pristine AlN(10-10), Ru atom (bonded to 9 C, and to Al of the surface) of intact adsorbed Ru(EtCp)2, surface coverage 0.59 nm⁻² by r²SCAN ΔSCF on r²SCAN+rVV10 geometries (remark: not checked against measurements; partly dissociated, with a bond stretched by over 18%; less sure for a transition metal in a compound) -> core-level Ru 3d5/2 binding-energy shift (relative to Ru bonded to 10 C in gaseous Ru(EtCp)2) -0.45 eV, initial-state part of the Ru 3d5/2 shift (relative to Ru bonded to 10 C in gaseous Ru(EtCp)2) 0.88 eV, final-state (screening) part of the Ru 3d5/2 shift (relative to Ru bonded to 10 C in gaseous Ru(EtCp)2) -1.33 eV